DFT results

We ran r²SCAN+rVV10 on one Ag adatom on strained Ir(111) (εxx = εyy = +3%) (remark: not checked against measurements; the program warned about an electronic state) and found that its lowest-barrier direction's hop activation energy is 0.125 eV.